First-principles data

At the ωB97M-V/SMD//B3LYP-D4 level, HO2⁻ oxidation of the Si-Si bond in SiF3-Si(SiH3)2GeH3, a cluster model of SiGe, in water (extra explicit H2O: 3, etchant: 1 mol/L, path: alternative to lowest found, mechanism: multistep oxidation) (remark: this method missed its lab check; rough, as a constrained structure stands in for a saddle) shows an overall free-energy barrier ΔG‡ (25 °C, largest climb from the reactants or any earlier minimum) of 85.1 kJ/mol. At the PBE0-D3(BJ)/SMD//B3LYP-D4 level, cleavage of the Si-C bond in SiF3-CH2NH2 by aqueous OH⁻, a cluster model for as-deposited and plasma-treated low-k dielectrics (plus 3 explicit H2O, etchant conc. 1 M, proceeding associatively) (remark: this method missed its lab check) shows an overall free-energy barrier ΔG‡ (25 °C, largest climb from the reactants or any earlier minimum) of 115.9 kJ/mol and a log10 of the Eyring rate constant per bond (s⁻¹) at 25 °C and 1 M etchant of -7.5. At the ωB97M-V/SMD//B3LYP-D4 level, the cleavage of the Si–N bond by aqueous OH⁻ in the SiF3-NHBH2 cluster model of SiBN (3 additional explicit H₂O, etchant at 1 mol L⁻¹, alternative pathway (associative) rather than the lowest found) (remark: this method missed its lab check; ωB97M-V's Si-N barriers are far below those from measured etch rates) shows an overall free-energy barrier ΔG‡ (25 °C, largest climb from the reactants or any earlier minimum) of 98.8 kJ/mol. At the r²SCAN-D4/SMD//B3LYP-D4 level, the cleavage of the Mo–O bond by H3PO4 in water for the MoO2(OH)-OMoO2OH cluster model of MoO3 (1 further explicit water, etchant at 1 mol/L, an alternative to the lowest path found, a path on which the metal first binds the new group) (remark: this method missed its lab check; the metal has fewer neighbors than in many solids, so may react far more easily than its film; the metal may hold too few waters; ωB97M-V's barriers on metals are below measured ones; forms with a further bridge, which can be much lower, were left out) shows an overall free-energy barrier ΔG‡ (25 °C, largest climb from the reactants or any earlier minimum) of 28.9 kJ/mol. According to LC-ωPBE-D3(BJ)/SMD//B3LYP-D4, NH3-promoted aqueous hydrolysis of the Si–H bond in a Si(SiH3)F2-H cluster representing silicon (plus 3 explicit H2O, etchant conc. 1 M, proceeding associatively) (remark: this method missed its lab check) has an overall free-energy barrier ΔG‡ (25 °C, largest climb from the reactants or any earlier minimum) of 65.2 kJ/mol and a log10 of the Eyring rate constant per bond (s⁻¹) at 25 °C and 1 M etchant of 1.4. At the ωB97M-V/C-PCM//B3LYP-D4 level, the reaction of the F⁻ anion with SnF3–OSn(OH)3 (model compound for SnO2) that cleaves the Sn–O linkage in water (microsolvated by 3 extra waters, 1 mol/L etchant, metal binds the entering ligand first) (remark: this method missed its lab check; rough, as its top isn't a saddle; the metal has fewer neighbors than in many solids, so may react far more easily than its film; the metal may hold too few waters; ωB97M-V's barriers on metals are below measured ones; forms with a further bridge, which can be much lower, were left out) shows an overall free-energy barrier ΔG‡ (25 °C, largest climb from the reactants or any earlier minimum) of 88.6 kJ/mol and a log10 of the Eyring rate constant per bond (s⁻¹) at 25 °C and 1 M etchant of -2.7. According to r²SCAN-D4/SMD//B3LYP-D4, the aqueous cleavage of the Zr-O bond of Zr(OH)3-OZr(OH)3 (a cluster model of ZrO2) by oxalic acid (microsolvated by 3 extra waters, 1 mol/L etchant, metal binds the entering ligand first) (remark: this method missed its lab check; the metal has fewer neighbors than in many solids, so may react far more easily than its film; the metal may hold too few waters; ωB97M-V's barriers on metals are below measured ones; forms with a further bridge, which can be much lower, were left out) has a ΔG‡ at 25 °C (maximum rise in G from the reactants or any prior on- or off-path minimum) of 47.3 kJ/mol and a log10 of the Eyring rate constant per bond (s⁻¹) at 25 °C and 1 M etchant of 4.5. According to r²SCAN-D4/SMD//B3LYP-D4, H3O⁺-assisted acid hydrolysis of the Ge-Ge σ bond in Ge(OH)3-GeH3 in water (cluster model of germanium) (plus 3 explicit H2O, etchant conc. 1 M, proceeding associatively) (remark: this method missed its lab check; probably too high, as the hydronium must stay beside the bond; ωB97M-V's barriers for Ge and SiGe are far above those from measured etch rates) has an overall free-energy barrier ΔG‡ (25 °C, largest climb from the reactants or any earlier minimum) of 195.0 kJ/mol and a log10 of the Eyring rate constant per bond (s⁻¹) at 25 °C and 1 M etchant of -21.4. According to r²SCAN-D4/SMD//B3LYP-D4, the aqueous cleavage of the Sn-O bond of Sn(OH)3-OGa(OH)2(H2O) (a cluster model of an oxide of In, Ga, Zn or Sn, such as IGZO or ITO) by H2O2 (keeping its O-O bond) (3 further explicit waters, etchant at 1 mol/L, an alternative to the lowest path found, a path on which the metal first binds the new group) (remark: this method missed its lab check; the metal has fewer neighbors than in many solids, so may react far more easily than its film; the metal may hold too few waters; ωB97M-V's barriers on metals are below measured ones; forms with a further bridge, which can be much lower, were left out) has an overall free-energy barrier ΔG‡ (25 °C, largest climb from the reactants or any earlier minimum) of 51.6 kJ/mol. According to PBE0-D3(BJ)/SMD//B3LYP-D4, the wet chemical oxidation of the Si-Si bond in silicon (cluster model SiH2(SiH3)-SiH3) by aqueous HO2⁻ (extra explicit H2O: 4, etchant: 1 mol/L, path: alternative to lowest found, mechanism: multistep oxidation) (remark: this method missed its lab check) has an overall free-energy barrier ΔG‡ (25 °C, largest climb from the reactants or any earlier minimum) of 57.3 kJ/mol. At the PBE0-D3(BJ)/SMD//B3LYP-D4 level, the aqueous-phase reaction of SiH3-OH with water that breaks the Si–O bond (+3 explicit H2O, pure H2O, associative) (remark: this method missed its lab check) shows an overall free-energy barrier ΔG‡ (25 °C, largest climb from the reactants or any earlier minimum) of 85.6 kJ/mol and a decadic logarithm of the Eyring–Polanyi rate per bond in s⁻¹ at 25 °C in neat water of -2.2. According to ωB97M-V/SMD//B3LYP-D4, neutral Si–O bond hydrolysis in Si(OH)F2–OSiH3 (SiO2 cluster model) in water (1 further explicit water, in pure water, an alternative to the lowest path found, associative path) (remark: this method missed its lab check) has an overall free-energy barrier ΔG‡ (25 °C, largest climb from the reactants or any earlier minimum) of 67.0 kJ/mol. According to PBE0-D3(BJ)/SMD//B3LYP-D4, the aqueous cleavage of the In-As bond of In(OH)2(H2O)-AsH2 (a cluster model of InAs) by OH⁻ (4 further explicit waters, etchant at 1 mol/L, hydrolysis) (remark: this method missed its lab check; the metal has fewer neighbors than in many solids, so may react far more easily than its film; the metal may hold too few waters; ωB97M-V's barriers on metals are below measured ones) has an overall free-energy barrier ΔG‡ (25 °C, largest climb from the reactants or any earlier minimum) of 114.2 kJ/mol and a log10 of the Eyring rate constant per bond (s⁻¹) at 25 °C and 1 M etchant of -7.2. According to PBE0-D3(BJ)/SMD//B3LYP-D4, the Si-C bond-breaking step in wet etching of low-k OSG (modeled by the Si(OH)3-CH3 cluster) by aqueous F⁻ (4 explicit H2O added, c(etchant) = 1 mol/L, alternative path other than the lowest found, dissociative) (remark: this method missed its lab check; rough, as a constrained structure stands in for a saddle) has an overall free-energy barrier ΔG‡ (25 °C, largest climb from the reactants or any earlier minimum) of 186.5 kJ/mol. At the PBE0-D3(BJ)/SMD//B3LYP-D4 level, the Si–O scission in Si(OH)3–OAl(OH)3⁻ by H3PO4 in aqueous solution (cluster model for Al-bearing silicate) (3 additional explicit H₂O, etchant at 1 mol L⁻¹, alternative pathway (associative) rather than the lowest found) (remark: this method missed its lab check; the metal has fewer neighbors than in many solids, so may react far more easily than its film; the metal may hold too few waters; forms with a further bridge, which can be much lower, were left out) shows an overall free-energy barrier ΔG‡ (25 °C, largest climb from the reactants or any earlier minimum) of 80.1 kJ/mol. According to ωB97M-V/SMD//B3LYP-D4, the cleavage of the W–O bond by aqueous OH⁻ in the WO2(OH)-OWO2OH cluster model of WO3 (6 additional explicit water molecules, 1 M etchant, hydrolysis) (remark: this method missed its lab check; the metal has fewer neighbors than in many solids, so may react far more easily than its film; the metal may hold too few waters; ωB97M-V's barriers on metals are below measured ones; forms with a further bridge, which can be much lower, were left out) has an overall free-energy barrier ΔG‡ (25 °C, largest climb from the reactants or any earlier minimum) of 36.6 kJ/mol and a log10 of the Eyring rate constant per bond (s⁻¹) at 25 °C and 1 M etchant of 6.4.